DFT results

| Crystal | System | Functional | Remark | Result |
|---|---|---|---|---|
| 4H-SiC:B (P63mc, 0.781% of C sites, [B] = 3.8×10²⁰ cm⁻³) | periodic array of neutral dopants, site beside 4 Si (quasi-cubic), at the undoped r2SCAN lattice, site symmetry 3m, no spin-orbit coupling | TASK on r2SCAN geometries | not checked against measurements; another form is close in energy, and other methods may prefer it; its carriers are neither clearly free nor bound; the valence band edge is ill-defined | calculated mean energy of the minority-spin in-gap impurity band above the valence band maximum 0.19 eV; calculated lower edge of the spin-down (minority) in-gap impurity band relative to EV 0.02 eV; calculated top of the minority-spin in-gap impurity band relative to the VBM 0.29 eV; electron filling of the in-gap impurity band (minority spin) 29 %; B site-projected character of the minority-spin impurity band (IB) within the bandgap 16 %; combined contribution of the sites adjacent to the B dopant to the spin-minority defect band in the gap 16 % |
| 3C polytype of SiC (F-43m) in which nitrogen substitutes for 1.56% of the silicon atoms (7.6×10²⁰ dopants per cm³) | periodic array of neutral dopants, at the undoped r2SCAN lattice, site symmetry 3m, no spin-orbit coupling | TASK on r2SCAN geometries | not checked against measurements | calculated mean energy of the minority-spin in-gap impurity band above the valence band maximum 0.39 eV; calculated lower edge of the spin-down (minority) in-gap impurity band relative to EV 0.19 eV; calculated top of the minority-spin in-gap impurity band relative to the VBM 0.57 eV; electron filling of the in-gap impurity band (minority spin) 100 %; N site-projected character of the minority-spin impurity band (IB) within the bandgap 20 %; combined contribution of the sites adjacent to the N dopant to the spin-minority defect band in the gap 25 % |